First-principles data

C atom in an interstitial position near the boundary between nitrided SiO₂ and 4H-SiC polar faces, 5.5 Å into the amorphous SiO2 from interface 1, the Si face, (0001), of 4H-SiC against nitrided SiO2, bonded to 1 O + 1 Si at charge +2, bonded to 1 O + 2 Si at charge -1 by HSE06 (remark: one site in one model; one charge is only metastable; includes a wider rearrangement of the stack; the defect moves or rebonds away from this site; this method missed its lab check; includes rebonding) → vertical level above valence band of 4H-SiC (charge -1 to 0) 1.07 eV, relaxation energy after the vertical transition (charge -1 to 0) 2.14 eV, mass-weighted displacement ΔQ between the charge states (0/-1) 8.7 amu^½ Å